First-principles data

Calculations on CoAg2PdIn2 (#156) with r2SCAN yield a heat of formation of -0.1 eV per atom. Calculations on Co3Cu2Ni (#12) with PBEsol yield a heat of formation of 0.1 eV per atom. With r2SCAN, we obtain for K2TaBr6 (#225) (-0.75% equibiaxial strain in (001)) an electronic density of states near the Fermi level (within about 0.2 eV) of 0.967 states/eV per atom, an energy difference ΔE with respect to the unstrained lattice of 0.265 meV atom⁻¹ and an avg. in-plane stress (+ = tension) of -0.171 GPa. With PBEsol, we obtain for chalcopyrite magnesium silicon phosphide (#122) (+1% [100] uniaxial strain) an onset of the high-absorption region (α ≥ 10/μm) of 2.630 eV, a power reflection coefficient at 589 nm of 32.85 %, an index of refraction at 589 nm of 3.685, an extinction coefficient k at 589 nm of 0.044, an index of refraction at 193 nm of 1.453 and an extinction coefficient k at 193 nm of 2.600. With HSE06, we obtain for LuCoF5 (#15) a Lu-site bond length averaged over the 7 nearest neighbours of 2.219 Å. With PBEsol+DMFT, we obtain for CoNiCu (#156) a maximum PM-phase persistent d-shell moment of 0.923 Bohr magnetons, a largest instantaneous d-electron local moment of 1.631 Bohr magnetons and a quasiparticle mass enhancement of 2.321. With PBEsol, we obtain for zinc peroxide (ZnO2) (#225) an electronic density of states near the Fermi level (within about 0.2 eV) of 1.219 states/eV per atom, a ⟨vF⟩ of 2.883 10⁵ m/s and a relative total energy (Pa-3 phase taken as zero) of 563.8 meV atom⁻¹. Calculations on Na3InCl6 (#148) with PET-OMAD-S+D3(BJ) (machine-learned potential) yield a minimum optical phonon frequency ω_min at the Γ point (imaginary modes negative) of 76.45 cm-1. Calculations on Ni4Pt4Cu (I4/mmm) (-3% biaxial strain in the (110) plane) with PBEsol yield a magnetic moment of 0.4 μ_B/atom. Calculations on NbZrGe2O8 (#111) with HSE06 (remark: doubtful: it includes the strain energy of another functional's geometry) yield a heat of formation of -2.2 eV per atom. Calculations on CsAlSe2 (#15) with TASK yield an average electron effective mass of 0.84 m₀. With HSE06, we obtain for Ga2B2P3Sb (R3m) (+4.5% biaxial strain in the (0001) plane) a strain component in the direction normal to (0001) of -1.426 %.